Within HISS, the (100) surface plane of Li2ZnSiS4 (I-4) (5.5 Å film) is found to have an ionization potential of 6.86 eV.

Within TASK, the (0001) surface of Mg3V2O8 (R-3m) (4.6 Å film) is found to have an ionization potential of 3.50 eV.